Computed values

Calculations on rhombohedral PbZn4Se5 in R3m with GGA-PBEsol yield an electron band mass of 0.89 mₑ.
Calculations on cubic Ca3PF3 in Pm-3m with GGA-PBEsol yield an electron band mass of 0.63 mₑ.
Measurements on CdS (P63mc) find an electron mass of 0.205 m_e (wurtzite, single crystal, exciton magneto-absorption). With GGA-PBE, we obtain for hexagonal cadmium sulfide an electron band mass of 0.13 mₑ.
Calculations on tetragonal Ca2ScNbO6 in P4/mmm with r²SCAN (remark: doubtful) yield an electron band mass of 0.45 mₑ.
Calculations on tetragonal SnMgO2 in P4mm with PBE+D3(BJ) yield an electron band mass of 0.51 mₑ.
With r²SCAN, we obtain for BeZn2SSe2 in P3m1 an electron band mass of 0.18 mₑ.
With GGA-PBE, we obtain for Zn2SeTe in P3m1 an electron band mass of 0.08 mₑ.
With rev-vdW-DF2, we obtain for PtGeO2 in P4mm (remark: doubtful) an electron band mass of 0.39 mₑ.
With GLLB-SC, we obtain for monoclinic ordered W0.75Mo0.25S1.25Se0.75 in Pm (remark: doubtful) an electron band mass of 0.78 mₑ.
Calculations on tetragonal Ce3HfO8 in P4/mmm with GGA-PBE (remark: doubtful) yield an electron band mass of 7.39 mₑ.
Calculations on monoclinic Cd3TeO6 (cadmium orthotellurate) in P21/c (+3% biaxial strain in the (010) plane, other dimensions held) with GGA-PBEsol yield an electron band mass of 0.15 mₑ.
Calculations on TlSe-type KInS2 (on the lattice of TlInS2) with WC yield an electron band mass of 0.29 mₑ.
Calculations on orthorhombic ordered Ge0.25Si0.75O2 in Cmmm (+1.6% biaxial strain in the (001) plane) with GGA-PBEsol yield an electron band mass of 0.41 mₑ.
Calculations on monoclinic Ge3Cl8 in P21/c (-0.8% uniaxial strain along [010]) with rev-vdW-DF2 (remark: doubtful) yield an electron band mass of 1.59 mₑ.
With GGA-PBEsol, we obtain for Cd7S4Se3 in R3m an electron band mass of 0.08 mₑ.
With GGA-PBEsol, we obtain for monoclinic Sc2AlN3 in C2/m (remark: doubtful: the gap is so narrow that the bands may be inverted) an electron band mass of 0.27 mₑ.
With r²SCAN, we obtain for wurtzite aluminum nitride (-4.5% uniaxial strain along [11-20], other dimensions held) an electron band mass of 0.32 mₑ.
With GGA-PBE, we obtain for rhombohedral ordered Al0.2Sc0.4In0.4N in R3m an electron band mass of 0.59 mₑ.
Calculations on monoclinic ordered Hf0.75Zr0.25S1.5Se0.5 in Pm with r²SCAN+rVV10 yield an electron band mass of 0.51 mₑ.
With WC, we obtain for Hf3Se2S4 in P-1 (remark: doubtful) an electron band mass of 0.50 mₑ.
With r²SCAN+rVV10, we obtain for monoclinic In2S3 (indium sulfide) in Cc an electron band mass of 0.22 mₑ.
Calculations on GeC2O6 in C2 with GGA-PBE yield an electron band mass of 0.79 mₑ.
Calculations on rhombohedral ordered ScGa0.5Al0.5O3 in R3 (-3% biaxial strain in the (0001) plane) with LDA yield an electron band mass of 2.22 mₑ.
With r²SCAN, we obtain for a 2D sheet of ordered W0.5Mo0.5Se2 an electron band mass of 0.42 mₑ.